{"formula": "cubic yttrium(III) oxide", "sg": "Ia-3", "case": "nearest-neighbor Ge_{Y}–H_{i} pair, charge +2, C1 symmetry, atom: the defect's H, with 1 O and 3 Y as neighbours", "xc": "r²SCAN", "d(H···O) to the closest acceptor that O–H points towards [angstrom]": 1.79, "O···O separation in the O–H···O contact with the nearest acceptor that the bond faces [angstrom]": 2.61, "O–H···O bond angle for the closest acceptor that O–H points towards [°]": 139}
{"formula": "rhombohedral lanthanum aluminum oxide", "case": "nearest-neighbor H_{i}–H_{i} pair, charge +2, Ci symmetry, atom: one of the defect's two H, with 1 O and 2 La as neighbours", "xc": "r²SCAN", "d(H···O) to the closest acceptor that O–H points towards [angstrom]": 1.83, "O···O separation in the O–H···O contact with the nearest acceptor that the bond faces [angstrom]": 2.59, "O–H···O bond angle for the closest acceptor that O–H points towards [°]": 132}
{"formula": "polar orthorhombic hafnium dioxide", "sg": "Pca2_1", "case": "nearest-neighbor Sr_{Hf}–H_{i} pair, charge -1, C1 symmetry, atom: the defect's H, with 1 O, 1 Sr and 1 Hf as neighbours", "xc": "r²SCAN", "remark": "the structure may be metastable in r2SCAN", "d(H···O) to the closest acceptor that O–H points towards [angstrom]": 2.08, "O···O separation in the O–H···O contact with the nearest acceptor that the bond faces [angstrom]": 2.93, "O–H···O bond angle for the closest acceptor that O–H points towards [°]": 146}